First-principles data

HSEsol gives a sheet of TaWS3Se in Cm (3 layers) a density of states within about 0.2 eV of the Fermi level of 0.321 states/eV per atom.
r²SCAN gives Rh₅Al in P4/mmm, No. 123 a density of states within about 0.2 eV of the Fermi level of 1.064 states/eV per atom.
HSE06 gives Hf₂RhAu₃ in P4mm, No. 99 a density of states within about 0.2 eV of the Fermi level of 0.333 states/eV per atom.
PBEsol predicts that the LaTiNi₂Ge₂(112̄0) surface in P3̄m1, No. 164 (6.1 Å film) has a density of states within about 0.2 eV of the Fermi level of 1.074 states/eV per atom.
MGGAC gives BaGa2Al4 in Cmmm (remark: doubtful) a density of states within about 0.2 eV of the Fermi level of 0.288 states/eV per atom.
r²SCAN predicts that the HfTa₂Nb₂(101̄0) surface in R3̄m, No. 166 (10.9 Å film) has a density of states within about 0.2 eV of the Fermi level of 1.187 states/eV per atom.
HSEsol gives the Ta₆NbCo₆(101̄1) surface in R3̄m, No. 166 (4.2 Å film) a density of states within about 0.2 eV of the Fermi level of 0.522 states/eV per atom, a spin polarisation near the Fermi level of -14.64 % and a largest spin moment on one atom of 1.661 μB.
HISS gives the Ca₃MnGa₃Ge₂(101̄0) surface in P6̄2m, No. 189 (18.1 Å film) a density of states within about 0.2 eV of the Fermi level of 0.257 states/eV per atom, a spin polarisation near the Fermi level of -27.80 % and a largest spin moment on one atom of 4.480 μB.
HSE06 gives the Ir₇Rh₃(010) surface in C2/m, No. 12 (3.8 Å film) a density of states within about 0.2 eV of the Fermi level of 1.339 states/eV per atom.
HSE06 gives the CaRhSn₂(001) surface in Cmcm, No. 63 (11.2 Å film) a density of states within about 0.2 eV of the Fermi level of 0.371 states/eV per atom.
HSE06 predicts that the marcasite-type platinum dibismuthide(100) surface (11.2 Å film) has a density of states within about 0.2 eV of the Fermi level of 0.325 states/eV per atom.
HSE06 gives MgPt₅Al₂ in I4/mmm, No. 139 a density of states within about 0.2 eV of the Fermi level of 0.233 states/eV per atom.